{"compound": "Ti6CoSe2", "space_group": "P31m", "system": "neutral Co-on-Se antisite, 27-atom cell, from the pure elements", "method": "DFT-HSE06", "remark": "doubtful: it includes the strain energy of another functional's geometry", "defect formation enthalpy ΔHf [eV]": 3.71}